First-principles data

compound & space group & system & method & remark & result \\
\hline
CHCCHC(ads) on IrAl(110) with Al/Ir termination & - & - & rev-vdW-DF2 & - & minimum bond length from adsorbed-species carbon to surface aluminum 1.97 Å; minimum bond length from adsorbed-species carbon to surface iridium 2.07 Å; maximum C-C bond length within the adsorbate 1.45 Å; C-H bond length of the adsorbed species 1.10 Å \\
bare Mo(110) surface & - & one impact of a neutral 15 eV Ar atom, at normal incidence, aiming point 0.1 Å from the highest Mo atom, line of incidence 0.10 Å from surface Mo and 1.47 Å from Mo at a depth of 2.1 Å, substrate at 0 K, when the force on the projectile peaks & r2SCAN+rVV10 on r2SCAN geometries & not checked against measurements; one trajectory, not a mean & PE vs. resting slab + distant projectile 11.25 eV \\
amorphous mixed oxide of indium, gallium and zinc in the atomic proportions 10:1:1 & - & In atom (bonded to 5 O; 3.79 Å from the defect) at an O vacancy holding one H (charge -1; as H on metal; the missing O was bonded to 3 In; nearest metals In at 2.1 Å, In at 2.2 Å, In at 2.4 Å, Ga at 2.9 Å and In at 3.5 Å) & r2SCAN & such values missed their lab check, which had only other elements; a learned potential made the glass; it may ionize in a larger cell; metals trap two of the electrons, and in HSE06 such forms are almost never as stable as charge +1; includes a lasting rearrangement of the glass & indium-115 quadrupolar coupling C_Q 223 MHz; electric field gradient asymmetry parameter 0.48 \\
RhI$_2$_ads on rhodium (111) & - & - & rev-vdW-DF2 & this method missed its lab check & reaction energy of formation from solid rhodium, gaseous HI and gaseous H$_2$ -3.29 eV \\
O vacancy with added NH near the interface of amorphous Al2O3 on bixbyite In2O3(001) & - & at a depth of 0.0 Å from interface 1 in bixbyite In$_2$O$_3$ & r2SCAN & one site in one model; not checked against measurements & passivation reaction energy (negative if exothermic) exchanging atoms with N2 molecules and H2 molecules (Fermi level at mid-gap of bixbyite In2O3) -0.68 eV; passivation reaction energy (negative if exothermic) from NH3, releasing H2 (Fermi level at mid-gap of bixbyite In2O3) 0.31 eV \\
hydrogen-terminated Si(001)-2×1 surface with SB steps in the non-rebonded configuration & - & reaction PH3(g) + H* → PH2* + H2(g) (exchange with a surface group; the two bonds swap partners) at a surface Si atom at a step's edge, 4.73 nm² surface cell & transition-state theory on HSE06-D3(BJ)//r2SCAN+rVV10 & not checked against measurements & log10 of the reaction rate per free site in s⁻¹ from the gas at 1 Torr and 400 °C -11.7; log10 of the reaction rate per free site in s⁻¹ from the gas at 1 Torr and 600 °C -8.4; log10 of the reaction rate per free site in s⁻¹ from the gas at 1 Torr and 800 °C -6.2; log10 of the reaction rate per free site in s⁻¹ from the gas at 1 Torr and 1000 °C -4.7; common logarithm of the rate constant in s⁻¹ for the adsorbed reactant to cross the barrier at 400 °C -4.8; common logarithm of the rate constant in s⁻¹ for the adsorbed reactant to cross the barrier at 600 °C -1.2 \\
OH-terminated amorphous Al$_2$O$_3$ (7.2 OH nm⁻²) & - & reaction O-H* + SiMe3Cl → O-SiMe3* + HCl (SiMe3Cl = chlorotrimethylsilane), 1.11 nm² supercell & optB88-vdW//r2SCAN+rVV10 & r2SCAN+rVV10 missed its lab check on barriers; a lower path may exist; one patch of a glass that a learned potential made; other bonds change too; the slab has a lower form & barrier height measured from the adsorbed state 0.48 eV; apparent activation energy relative to the separated reactants -0.37 eV; maximum barrier from a local minimum on the reaction path 0.68 eV \\
CsCl-type ScPt & - & r2SCAN-relaxed structure & PBEsol + Boltzmann transport with a constant relaxation time & the same calculation in r2SCAN missed its lab check on Hall coefficients for a constant mean free path; the lattice has imaginary phonons at 295 K in one or more functionals & weak-field ordinary Hall coefficient at 295 K -0.085 ×10⁻¹⁰ m³/C \\
surface step CH$_3$C(O)CC(CH)O* + O* → CH$_2$C(O)CC(CH)O* + OH* on the (211) face of iridium & - & - & RPBE//rev-vdW-DF2 & not checked against measurements & reaction energy with each species adsorbed separately -0.13 eV \\
amorphous In-Zn-O with In:Zn = 1:5 & - & O atom (bonded to 1 In and 3 Zn; 2.82 Å from the defect) at interstitial H (charge -1; as H on metal; nearest metals Zn at 1.7 Å, Zn at 1.7 Å, In at 2.7 Å, In at 3.0 Å and Zn at 3.0 Å) & r2SCAN & not checked against measurements; a learned potential made the glass; usually not the lowest form at this charge; without the cell's charged background, about 0.2 eV higher per unit of positive charge; with the core hole its sign may differ & initial-state O 1s binding energy relative to the average for oxygen in the defect-free film 0.17 eV; ΔE$_B$(O 1s, initial state) with respect to the same site in the defect-free cell -0.10 eV \\
layered hexagonal phase of AlN containing magnesium at 25% and tantalum at 12.5% of the cation sites, constrained to stay flat & - & on a wurtzite-phase (0001) template at -2% epitaxial strain, single quasirandom Al$_{30}$Mg$_{12}$Ta$_6$N$_{48}$ supercell & LDA & not checked against measurements & lattice constant a 3.137 Å; c-axis lattice parameter 4.513 Å \\
non-crystalline Al$_2$SiO$_5$ & - & reaction Si-O + NH3 → Si-NH2 + H-O of one molecule with one Si-O bond, one reaction site chosen for a low transition state: 1.57 Å bond, attacked Si 4-fold coordinated by O, leaving O linked to 1 Si and 1 Al at 147° from the bond & rev-vdW-DF2 on r2SCAN+rVV10 geometries & barely checked against measurements; a learned potential made the glass; other bonds change too; probably about 0.2 eV too low, to judge by coupled cluster on molecules; the search is unsure in glasses with a metal; the attacked bond doesn't fully break & energy of the transition state with respect to the separated reactants (free molecule and glass) 0.71 eV \\
amorphous In-Ga-Zn oxide (In:Ga:Zn = 3:1:2) & - & In atom (bonded to 5 O; to 6 O without the defect; 2.52 Å from the defect) at an O vacancy (charge 0; the missing O was bonded to 1 In, 1 Ga and 2 Zn; nearest metals Ga at 1.8 Å, Zn at 1.9 Å, Zn at 2.4 Å, In at 2.5 Å and In at 3.4 Å) & r2SCAN & such values missed their lab check, which had only other elements; a learned potential made the glass & indium-115 quadrupolar coupling C_Q 333 MHz; electric field gradient asymmetry parameter 0.83 \\
B$_4$C & Cm & iron interstitial ($\mathrm{Fe_{i}}$) & r2SCAN with HSE06 band edges & a lower state may be missing; less sure for a partly filled d or f shell; the host's gap may be too narrow & charge-state transition level (−/2−) referenced to the VBM 3.49 eV; charge-state transition level (−/2−) under the CBM 0.31 eV \\
CuAl2 & I4/mcm & Ti-H pair (Ti on Al's site and interstitial H), θ phase structure, 96-site supercell, 1.87 Å apart, sharing 2 host neighbours, H beside 2 Al & RPBE on rescaled r2SCAN geometries & not checked against measurements; the interaction reaches far, so further shells and periodic images may matter & binding energy E$_b$ (positive values indicate an attractive interaction) 0.111 eV \\
HfO$_2$($\bar{1}$11) (monoclinic, clean surface) & - & ordered monolayer of the carboxylic acid C13H26O2 (R-COOH → RCOO* + H*, R = dodecyl, H* on a surface anion), coverage 4.58 molecules nm⁻², 2 per surface cell & rev-vdW-DF2 & - & number of tail bonds in the gauche conformation 0 per cell; mean number of adsorbate–substrate bonds 1.5 per molecule; mean bonding distance between oxygen in the molecule and hafnium in the surface 2.18 Å \\
amorphous InGaZnO4 (cooled at 3 K/ps) & - & In atom (bonded to 5 O and 1 H; to 6 O without the defect; 1.98 Å from the defect) at an O vacancy holding two H (charge 0; as two H on metals; the missing O was bonded to 2 In and 1 Ga; nearest metals Ga at 1.9 Å, In at 2.0 Å, In at 2.5 Å, Zn at 3.1 Å and Ga at 3.4 Å) & r2SCAN & such values missed their lab check, which had only other elements; a learned potential made the glass & indium-115 quadrupolar coupling C_Q -149 MHz; electric field gradient asymmetry parameter 0.43 \\
beta-Si3N4 & P63/m & C on N's site next to interstitial O, charge 0, spin 1/2, on the N site with 3 Si at a mean 1.74 Å, about Cs symmetry, nucleus: Si with 3 N at 1.72 to 1.73 Å and 1 C at 1.89 Å, 2.54 Å from the atom with the most spin, mean of 2 alike & HSE06 & the isotropic part lacks core polarization & ²⁹Si isotropic hyperfine coupling constant -113 MHz; A$_{dip}$(²⁹Si) (A∥ = A$_{iso}$ + 2A_dip) -10.4 MHz \\
the reaction CH3CH* → CH3C* + H* on Al/Ni-terminated NiAl(110) & - & - & RPBE//rev-vdW-DF2 & - & E$_a$ from the adsorbed reactant 0.37 eV \\
an O vacancy with added N near the interface of amorphous HfO2 on amorphous In3GaZn2O8 & - & 2.9 Å into the amorphous In3GaZn2O8 from interface 1 & r2SCAN & one site in one model; includes a wider rearrangement of the stack; a lower structure may be missing; its depth differs with its charge; not checked against measurements & E$_{bind}$ of N (isolated-atom reference, positive = stable against loss of the atom), E$_F$ at the amorphous In$_3$GaZn$_2$O$_8$ VBM 2.21 eV \\
the reaction AlH(CH3)2* + RuCl4* → AlH(CH3)2Cl* + RuCl3* on Al-terminated RuAl(100) & - & - & r2SCAN+rVV10//rev-vdW-DF2 & this method puts whole depositions too far uphill; a bond is so stretched that an adsorbate may be little more than its pieces & reaction energy with each species adsorbed separately -0.05 eV \\
N dopant at the O site of amorphous In-Zn-O with cation ratio In:Zn = 1:2 & - & O site with Zn–O = 1.88 Å and In–O = 2.03, 2.05 Å before defect formation & HSE06 & a learned potential made the glass; not checked against measurements, and a related check on crystals missed; one site in one model & reaction energy ΔE for V_O (charge 0) + ½N$_2$ → filled site (charge -1) with E$_F$ at the conduction band minimum (negative if favourable) 1.05 eV; reaction energy ΔE for V_O (charge +2) + ½N$_2$ → filled site (charge -1) with E$_F$ at the conduction band minimum (negative if favourable) 0.00 eV \\
N-doped monoclinic HfO$_2$ (P21/c) with N on 6.25% of anion sites and charge-compensating vacancies on 3.12% of O sites & - & supercell of Hf$_{32}$O$_{58}$N$_4$, σ$_{ij}$ = 0 for all components & LDA & not checked against measurements & ε$_∞$ (mean) 5.13 \\
gas-phase reaction SiMe2(OMe)2 + NH3 → SiMe2(NH2)(OMe) + MeOH & - & - & ωB97M(2)//PBE0-D3(BJ) & not checked against measurements & enthalpy of reaction at 298 K 51.3 kJ mol⁻¹ \\
the gas-phase reaction PhMe → cyclo[CCHCHCHCHCH] + CH3 & - & - & r2SCAN+rVV10//PBE0-D3(BJ) & not checked against measurements & enthalpy of reaction at 298 K 397.6 kJ mol⁻¹ \\
Cr(C$_3$H$_4$N$_2$)(H$_2$O)$_5$³⁺ (aq) & - & octahedral, quartet, ligand bound by 1 ring N, protonated at ring N; ligand, in any protonation state: imidazole & B3LYP-D4/C-PCM with no outer waters & - & bond length r(O-H) at the H bearing the most positive charge 0.974 Å; vibrational ZPE 527.9 kJ mol⁻¹; CN of Cr 6 \\
the reaction acac* → CH3C(O)CHC(CH2)O* + H* on Co/Si-terminated CoSi(100) & - & acac: acetylacetonate & optB88-vdW//rev-vdW-DF2 & not checked against measurements & reaction energy with each species adsorbed separately 0.09 eV \\
3-atom Mo cluster on bare Si0.5Ge0.5(100), with buckled dimers (p(2×2)) & - & unreacted with the surface & r2SCAN+rVV10 & this method missed its lab check; an atom lies within the surface; may include a change of the surface itself; rests on an intact structure that is metastable against reacting with the surface; the flat form isn't level & energy of the heaped or upright form less the flat-lying form -0.25 eV \\
bond scission of adsorbed CH$_3$C(C)OH that gives CH$_2$C(C)OH* and H* on copper (111) & - & - & rev-vdW-DF2 & - & stretched C-H bond length in the TS geometry (bond breaking) 1.85 Å; rigid-slab imaginary frequency at the first-order saddle point, given as a positive number 851 cm-1; net adsorbate charge at the transition state from Bader analysis -0.65 e; ΔZPE‡ (forward) -0.21 eV \\
third transition state (TS3) on the pathway in which HF$_2$⁻ attacks Ge(OH)$_2$F-SiH$_3$ (a cluster representing SiGe) in water and cleaves its Ge–Si bond & - & 3 further explicit waters, etchant at 1 mol/L, associative path; at this point: Ge-Si breaks & B3LYP-D4/C-PCM & - & Ge–Si distance to the leaving group 3.552 Å; modulus of the imaginary frequency ω$_i$ 120 cm-1 \\
alpha-AlF3 & R-3c & Zr on Al's site & r2SCAN with HSE06 band edges & less sure for a partly filled d or f shell; the host's gap may be too narrow; this method missed its lab check & charge-state transition level (+/0) referenced to the VBM 7.57 eV; charge-state transition level (+/0) under the CBM 2.95 eV; charge-state transition level (0/−) referenced to the VBM 9.35 eV; charge-state transition level (0/−) under the CBM 1.16 eV \\
reaction cyclo[C(C(C)2)CHCHC(CH2)CHCH]* → cyclo[C(CC)CHCHC(CH2)CHCH]* + C* on Ru(0001) & - & - & harmonic transition-state theory on r2SCAN+rVV10//rev-vdW-DF2 & the same calculation in rev-vdW-DF2 missed its lab check on barriers & log10 of the rate constant of the forward reaction in s⁻¹ at 200 °C 2.7; log10 of the rate constant of the forward reaction in s⁻¹ at 300 °C 4.6; log10 of the rate constant of the forward reaction in s⁻¹ at 400 °C 5.9; log10 of the site-normalized backward rate constant in s⁻¹ at unit coverages, 300 °C 2.3 \\